Task: estimate the r2SCAN result for the (10$\bar{1}$0) surface of Ga$_3$CoTi$_2$ [P6$_3$/mmc] (13.0 Å film).
Answer: calculated band gap 0.00 eV

Task: estimate the HSE06 result for the (100) surface of SrRhPdP2 [I-4m2] (6.2 Å film).
Answer: calculated band gap 0.00 eV

Q: What does HSE06 give for the (11$\bar{2}$0) surface of Ga$_2$IrBa [R$\bar{3}$m] (6.4 Å film)?
A: The calculated band gap is 0.00 eV.

Q: What does optB88-vdW give for the (001) surface of α-cristobalite SiO$_2$ [P4$_1$2$_1$2] (7.0 Å film)?
A: The calculated band gap is 4.08 eV.
Measurements on bulk SiO2 (phase not stated) find a band gap of 9.0 eV (300 K).